Simulation summary

Within r²SCAN ΔSCF, an In atom (neighbours O at 2.05, 2.11, 2.13, 2.18 and 2.23 Å; nearest metal Zn at 3.22 Å; 2.33 Å from the defect) at an O vacancy (charge +2; the missing O was bonded to 3 In and 1 Ga; nearest metals In at 2.2 Å, In at 2.3 Å, In at 2.5 Å, Ga at 2.6 Å and Ga at 3.1 Å) in amorphous In-Ga-Zn oxide (In:Ga:Zn = 2:1:3) (remark: not checked against measurements; a learned potential made the glass; without the cell's charged background, about 0.2 eV higher per unit of positive charge) is found to have a core-level In 3d binding-energy shift (relative to its element's mean in the defect-free film) of 0.11 eV.
Within transition-state theory on RPBE-D3(0) on r²SCAN+rVV10 geometries, Ne/1H-WSe2 (one Ne atom, free-standing monolayer, one top-side V_Se) (remark: not checked against measurements; bonds of the sheet break open; new bonds form within the sheet; rough, by a factor of ten or more; no tunnelling) is found to have a log10 of the rate of crossing the barrier through the sheet in s⁻¹ (per opening, from the gas at 1 bar, 25 °C) of -119.3 and a log10 of the rate of crossing the barrier through the sheet in s⁻¹ (per opening, from the gas at 1 bar, 400 °C) of -49.3.
The complex formed by a Be-for-In substitution and a S-for-P substitution in zinc-blende InP (trigonal C_3v center, charge q = 0) was studied in PBEsol at r²SCAN's lattice, where its mean distance from Be to 3 P neighbours (for the defect's Be, 64-site cell, one k-point) equals 2.251 Å.
Within DD-PBE0, interstitial fluorine in amorphous indium gallium zinc oxide (In:Ga:Zn = 4:1:1) (site mean) (remark: a learned potential made the glass; not checked against measurements; a lower hop is often missed; one hop doesn't show how mobile it is) is found to have a lowest single-hop barrier (charge -1, F moves to another place) of 0.99 eV.
Within ωB97M-V//ωB97X-D3(BJ), gaseous Mo(CO)5(PMe3)⁻ (in loosely held pieces, anion of: pentacarbonyl(trimethylphosphine)molybdenum) is found to have a ground-state spin multiplicity of 2.
N at the Σ3 (110) twist grain boundary in bcc W (one solute atom per 0.85 nm²) was studied in DFT-r2SCAN (remark: this method missed its lab check), where its segregation energy from an interstitial site in bulk W (negative if bound) (most stable site) equals -1.71 eV.
the reaction of WCl5I with HI to form WCl4I2 and HCl in the gas phase was studied in ωB97X-D3(BJ), where its W-I distance (new bond in the first product) equals 2.63 Å, its W-I Mayer bond order (new bond in the first product) equals 1.20, its Hirshfeld charge on the W in the first product equals 0.48 e, its H-Cl distance (new bond in the second product) equals 1.28 Å and its H-Cl Mayer bond order (new bond in the second product) equals 0.99.
Within r²SCAN+rVV10, the reaction H(g) + SiH2Cl* → SiH2* + HCl(g) (abstraction by a radical) at a surface C atom at a step's edge on otherwise H-terminated 4H-SiC(0001) with bilayer steps (co-adsorbed H on an adjacent C, slab supercell with 2.62 nm² surface area per side) is found to have a zero-point correction to the activation barrier (from the adsorbed state) of -0.01 eV, a zero-point correction to the transition-state energy (relative to the separated reactants) of 0.03 eV, a zero-point correction to the adsorption energy before reaction of 0.04 eV and a zero-point correction to the reaction energy (from the separated reactants to the separated products) of 0.09 eV.
the polar Pca2₁ phase of HfO2 with 6.25 cat.% Eu and compensating vacancies on 1.56% of O sites (σ = 0, one Hf30Eu2O63 SQS supercell, coherent polarization reversal with polar/spacer layer exchange) was studied in r²SCAN+rVV10 (remark: not checked against measurements), where its energy of the reversed state relative to the start, with the dopants left in place equals 19.9 meV per formula unit and its spontaneous polarization (half the charge switched along c) equals 49.0 μC/cm².
The complex formed by a F-for-O substitution and a Si-for-Hf substitution in ferroelectric orthorhombic HfO2 (charge 0, spin 1/2, on the O site with 3 Hf at a mean 2.10 Å, about C1 symmetry, nucleus: Si with 3 O at 1.69 to 1.72 Å, part of the defect and with the most spin) was studied in PBEsol on HSE06 geometries (remark: this charge is never the stable one; the electron may be partly the host's own), where its net spin on the atom (in its Voronoi cell) equals 0.556 electrons.
A C atom (in a molecule with no bond to the surface; bonded to 3 H and C; C-C 1.52 Å) of intact adsorbed Zr(NEtMe)4 on α-cristobalite SiO2(101) with 4.9 single silanols per nm² (coverage 0.61 per nm²) was studied in HSE06 ΔSCF on r²SCAN+rVV10 geometries (remark: its lab check passed, but had no case like this; at best metastable, as a reacted form is lower), where its core-level C 1s binding energy (from the vacuum level of the adsorbate-free surface, calibrated to one measured line) equals 290.51 eV.
Within r²SCAN+rVV10//rev-vdW-DF2, Al(CH3)3 adsorbed on Al/Ni-terminated NiAl(110) precovered with 1.2 dmap per nm² (1.64 nm² cell, dmap: 1-dimethylamino-2-propoxide) (remark: the same calculation in rev-vdW-DF2 missed its lab check on clean surfaces; the layer rearranges into a lower form than its reference; the search may have missed a lower arrangement of the layer; the clean surface's cell may differ in width; it binds differently on the clean surface) is found to have a change in adsorption energy from the clean surface (positive if weaker) of -0.04 eV.